DFT results

rutile polymorph of TiO₂, epitaxial (001) film, -2% in-plane biaxial strain, P42/mnm symmetry / PBEsol (remark: not checked against measurements) / lowest Γ-point optical phonon frequency (24-atom cell, no LO-TO splitting): 46 cm-1 / highest Γ-point optical phonon frequency (24-atom cell, without LO-TO splitting): 831 cm-1
Ba-substituted perovskite SrTiO₃ (3 Ba on Sr sites per 4 formula units), lowest arrangement found, (001) film at 0% biaxial strain, space group Pm / PBEsol (remark: not checked against measurements; for one orientation of the dopants) / lowest Γ-point optical phonon frequency (20-atom cell, no LO-TO splitting): 92 cm-1 / highest Γ-point optical phonon frequency (20-atom cell, without LO-TO splitting): 782 cm-1
perovskite CaTiO₃:Ga,Nb (1 Ga_Ti + 1 Nb_Ti per 8 f.u.), lowest-energy config. found, stress σ = 0, s.g. P1 / PBEsol (remark: not checked against measurements) / lowest Γ-point optical phonon frequency (40-atom cell, no LO-TO splitting): 63 cm-1 / highest Γ-point optical phonon frequency (40-atom cell, without LO-TO splitting): 815 cm-1
8-formula-unit anatase TiO₂ supercell with 4 Te substituted for Ti, stress-free P1 structure, one SQS configuration / PBEsol (remark: not checked against measurements; the anatase cell is partly reconstructed; functionals give different forms of the anatase cell) / lowest Γ-point optical phonon frequency (24-atom cell, no LO-TO splitting): 40 cm-1 / highest Γ-point optical phonon frequency (24-atom cell, without LO-TO splitting): 864 cm-1
GdScO₃ perovskite, (001)-oriented film under 0% biaxial strain, Pnma phase / PBEsol (remark: not checked against measurements; functionals give different space groups) / lowest Γ-point optical phonon frequency (20-atom cell, no LO-TO splitting): 80 cm-1 / highest Γ-point optical phonon frequency (20-atom cell, without LO-TO splitting): 660 cm-1
(110)-oriented TiO₂/SnO₂ superlattice in the rutile structure, 2 + 1 cation planes per period, cell relaxed to zero stress, P2/m / PBEsol (remark: not checked against measurements; the rutile cell can't hold a distortion that may lower it) / lowest Γ-point optical phonon frequency (36-atom cell, no LO-TO splitting): 41 cm-1 / highest Γ-point optical phonon frequency (36-atom cell, without LO-TO splitting): 796 cm-1
Ga-doped rutile TiO₂ with 2 Ga replacing Ti and 1 O vacancy per 8 formula units, (110) film, biaxial strain ε = -2%, minimum-energy configuration among those sampled, Cm space group / PBEsol (remark: not checked against measurements; for one orientation of the dopants) / lowest Γ-point optical phonon frequency (23-atom cell, no LO-TO splitting): 59 cm-1 / highest Γ-point optical phonon frequency (23-atom cell, without LO-TO splitting): 866 cm-1
anatase TiO2 with 2 Dy for Ti and 1 O vacancy in 12 formula units, lowest arrangement found, stress-free, space group P1 / PBEsol (remark: not checked against measurements; the anatase cell is partly reconstructed) / lowest Γ-point optical phonon frequency (35-atom cell, no LO-TO splitting): 76 cm-1 / highest Γ-point optical phonon frequency (35-atom cell, without LO-TO splitting): 872 cm-1
perovskite SrTiO3, (110) film clamped to the lattice of BaSnO3, space group Cc / PBEsol (remark: not checked against measurements) / lowest Γ-point optical phonon frequency (20-atom cell, no LO-TO splitting): 58 cm-1 / highest Γ-point optical phonon frequency (20-atom cell, without LO-TO splitting): 776 cm-1
Ruddlesden-Popper-type Sr₃Ti₂O₇, (001) film at +3% biaxial strain, space group Cmc21 / PBEsol (remark: not checked against measurements) / lowest Γ-point optical phonon frequency (24-atom cell, no LO-TO splitting): 79 cm-1 / highest Γ-point optical phonon frequency (24-atom cell, without LO-TO splitting): 772 cm-1
SrTiO₃ perovskite with 2 La on Sr sites and 1 strontium vacancy per 8 f.u., lowest-energy arrangement identified, zero stress, space group P-4m2 / PBEsol (remark: not checked against measurements) / lowest Γ-point optical phonon frequency (39-atom cell, no LO-TO splitting): 32 cm-1 / highest Γ-point optical phonon frequency (39-atom cell, without LO-TO splitting): 821 cm-1
rutile-type TiO₂ with 2 In on the Ti sublattice and 2 F on the O sublattice per 8-formula-unit cell, lowest arrangement found, stress-free, space group Amm2 / PBEsol (remark: not checked against measurements) / lowest Γ-point optical phonon frequency (24-atom cell, no LO-TO splitting): 72 cm-1 / highest Γ-point optical phonon frequency (24-atom cell, without LO-TO splitting): 796 cm-1
rutile polymorph of TiO₂, (111) film, in-plane lattice fixed 25% of the way from stress-free to that of IrO₂, C2/m structure / PBEsol (remark: not checked against measurements; its symmetry isn't settled) / lowest Γ-point optical phonon frequency (24-atom cell, no LO-TO splitting): 16 cm-1 / highest Γ-point optical phonon frequency (24-atom cell, without LO-TO splitting): 799 cm-1
rutile polymorph of TiO₂, epitaxial (001) film fully strained on RuO₂, P42/mnm phase / PBEsol (remark: not checked against measurements) / lowest Γ-point optical phonon frequency (24-atom cell, no LO-TO splitting): 49 cm-1 / highest Γ-point optical phonon frequency (24-atom cell, without LO-TO splitting): 846 cm-1
perovskite superlattice with SrTiO₃ and BaTiO₃ layered parallel to the (110) plane, space group Pm, 1 then 3 cation planes repeated, no applied stress / PBEsol (remark: not checked against measurements) / lowest Γ-point optical phonon frequency (40-atom cell, no LO-TO splitting): 82 cm-1 / highest Γ-point optical phonon frequency (40-atom cell, without LO-TO splitting): 786 cm-1
anatase TiO2 with 2 Sc for Ti and 1 Mo for Ti in 8 formula units, lowest arrangement found, stress-free, space group Cm / PBEsol (remark: not checked against measurements) / lowest Γ-point optical phonon frequency (24-atom cell, no LO-TO splitting): 33 cm-1 / highest Γ-point optical phonon frequency (24-atom cell, without LO-TO splitting): 859 cm-1
aluminum- and fluorine-doped TiO₂ anatase (2 Al in place of titanium and 2 F in place of oxygen in 8 formula units), lowest-energy config. found, stress σ = 0, s.g. P2221 / PBEsol (remark: not checked against measurements) / lowest Γ-point optical phonon frequency (24-atom cell, no LO-TO splitting): 64 cm-1 / highest Γ-point optical phonon frequency (24-atom cell, without LO-TO splitting): 838 cm-1
anatase TiO2 with 1 N for O and 1 interstitial H in 16 formula units, lowest arrangement found, stress-free, space group Pm / PBEsol (remark: not checked against measurements) / lowest Γ-point optical phonon frequency (49-atom cell, no LO-TO splitting): 67 cm-1 / highest Γ-point optical phonon frequency (49-atom cell, without LO-TO splitting): 3220 cm-1
perovskite SrHfO3 with 1 Mg for Hf and 2 Nb for Hf in 8 formula units, lowest arrangement found, stress-free, space group P-1 / PBEsol (remark: not checked against measurements) / lowest Γ-point optical phonon frequency (40-atom cell, no LO-TO splitting): 67 cm-1 / highest Γ-point optical phonon frequency (40-atom cell, without LO-TO splitting): 818 cm-1
rutile TiO2 with 2 Al for Ti and 1 O vacancy in 8 formula units, lowest arrangement found, (110) film at -1% biaxial strain, space group Cm / PBEsol (remark: not checked against measurements) / lowest Γ-point optical phonon frequency (23-atom cell, no LO-TO splitting): 108 cm-1 / highest Γ-point optical phonon frequency (23-atom cell, without LO-TO splitting): 862 cm-1
(101)-oriented TiO₂/ZrO₂ superlattice in the rutile structure, 1 cation layers alternating with 1, unstressed Pc phase / PBEsol (remark: not checked against measurements) / lowest Γ-point optical phonon frequency (24-atom cell, no LO-TO splitting): 85 cm-1 / highest Γ-point optical phonon frequency (24-atom cell, without LO-TO splitting): 787 cm-1
Ruddlesden-Popper Sr2TiO4 with 2 K for Sr and 2 Ta for Ti in 4 formula units, lowest arrangement found, stress-free, space group Cm / PBEsol (remark: not checked against measurements; its symmetry isn't settled) / lowest Γ-point optical phonon frequency (28-atom cell, no LO-TO splitting): 20 cm-1 / highest Γ-point optical phonon frequency (28-atom cell, without LO-TO splitting): 944 cm-1
anatase-phase TiO₂ in which 2 Sc and 1 Mo replace Ti atoms in a cell of 16 formula units, lowest-energy arrangement identified, zero stress, space group P-4m2 / PBEsol (remark: not checked against measurements) / lowest Γ-point optical phonon frequency (48-atom cell, no LO-TO splitting): 28 cm-1 / highest Γ-point optical phonon frequency (48-atom cell, without LO-TO splitting): 850 cm-1
perovskite SrTiO3 with 1 La for Sr and 1 Na for Sr in 8 formula units, lowest arrangement found, stress-free, space group C2 / PBEsol (remark: not checked against measurements) / lowest Γ-point optical phonon frequency (40-atom cell, no LO-TO splitting): 33 cm-1 / highest Γ-point optical phonon frequency (40-atom cell, without LO-TO splitting): 819 cm-1
perovskite SrTiO3 with 1 Ba for Sr in 4 formula units, (001) film at 0% biaxial strain, space group Pm / PBEsol (remark: not checked against measurements; for one orientation of the dopants) / lowest Γ-point optical phonon frequency (20-atom cell, no LO-TO splitting): 34 cm-1 / highest Γ-point optical phonon frequency (20-atom cell, without LO-TO splitting): 814 cm-1
perovskite SrTiO3 with 1 La for Sr and 1 Al for Ti in 4 formula units, lowest arrangement found, (001) film at +2% biaxial strain, space group P1 / PBEsol (remark: not checked against measurements; for one orientation of the dopants) / lowest Γ-point optical phonon frequency (20-atom cell, no LO-TO splitting): 43 cm-1 / highest Γ-point optical phonon frequency (20-atom cell, without LO-TO splitting): 800 cm-1
(110)-oriented TiO₂/GeO₂ superlattice in the rutile structure, 2 and 2 cation planes in turn, stress-free, space group Pmma / PBEsol (remark: not checked against measurements) / lowest Γ-point optical phonon frequency (48-atom cell, no LO-TO splitting): 40 cm-1 / highest Γ-point optical phonon frequency (48-atom cell, without LO-TO splitting): 821 cm-1
(In + Ta)-doped rutile TiO₂ (8-f.u. cell, Ti sites substituted with 2 In and 2 Ta), lowest arrangement found, stress-free, space group Ima2 / PBEsol (remark: not checked against measurements) / lowest Γ-point optical phonon frequency (24-atom cell, no LO-TO splitting): 61 cm-1 / highest Γ-point optical phonon frequency (24-atom cell, without LO-TO splitting): 818 cm-1
8-formula-unit anatase TiO₂ supercell with 2 Ce substituted for Ti, one quasirandom arrangement, vanishing stress tensor, sp. gr. P-1 / PBEsol (remark: not checked against measurements; the anatase cell is partly reconstructed) / lowest Γ-point optical phonon frequency (24-atom cell, no LO-TO splitting): 45 cm-1 / highest Γ-point optical phonon frequency (24-atom cell, without LO-TO splitting): 804 cm-1
rutile TiO2 with 2 Ga for Ti and 2 interstitial Li in 8 formula units, lowest arrangement found, stress-free, space group C2 / PBEsol (remark: not checked against measurements; functionals give different forms of the rutile cell) / lowest Γ-point optical phonon frequency (26-atom cell, no LO-TO splitting): 100 cm-1 / highest Γ-point optical phonon frequency (26-atom cell, without LO-TO splitting): 801 cm-1
(110)-stacked superlattice of MgO and BeO, both in the sodium chloride structure, 2 + 1 cation planes per period, cell relaxed to zero stress, P21/m / PBEsol (remark: not checked against measurements) / lowest Γ-point optical phonon frequency (24-atom cell, no LO-TO splitting): 142 cm-1 / highest Γ-point optical phonon frequency (24-atom cell, without LO-TO splitting): 1045 cm-1
(001)-stacked superlattice of MgO and BeO, both in the sodium chloride structure, P21 phase, 5/1 stacking of cation planes, no applied stress / PBEsol (remark: not checked against measurements; functionals give different space groups) / lowest Γ-point optical phonon frequency (24-atom cell, no LO-TO splitting): 125 cm-1 / highest Γ-point optical phonon frequency (24-atom cell, without LO-TO splitting): 857 cm-1